First-principles data

Calculations on monoclinic ordered Ga2S0.5Te2.5 [C2/m, #12] with DFT-PBEsol yield a mean bond length between the Ga site and its 6 nearest neighbours of 2.771 angstrom.